Calculations on Cd4MgHgSe4Te2 in Pmm2 (P = 3 GPa) with HSE06 yield a longest distance from Cd to its first shell of neighbours of 2.761 Å and a change in volume of -5.582 %.
Calculations on CsO2Cl in Cmcm ((100)-plane biaxial strain: -1.5%) with HSE06 yield a calculated smallest direct gap of 4.627 eV, a hole mass (harmonic mean over directions) of 2.229 m_e, an energy relative to the unstrained cell of 0.818 meV/atom and a mean in-plane stress, positive in tension of -0.255 GPa.